First-principles data

[r²SCAN on r²SCAN+rVV10 geometries] a free-standing (001) film of 2 cation layers cut from tetragonal (P42/nmc) ZrO2, indexed on a 3.6 × 3.6 × 5.2 Å cell, with 2 H2O taken up on each face per 26 Å² cell (remark: not checked against measurements; the film left that phase as it relaxed, and what it became depends on the search; sensitive to the arrangement of H): absolute vacuum-level difference between the two surfaces = 0.00 eV
[LDA on r²SCAN+rVV10 geometries] unsupported 6-cation-layer (010) slab cleaved from ferroelectric o-HfO2 (Pca21), polar axis ∥ c, double-sided H2O adsorption at 4 per 26 Å² per face (remark: not checked against measurements; some molecules are loosely bound and turn easily; sensitive to the arrangement of H): absolute vacuum-level difference between the two surfaces = 0.00 eV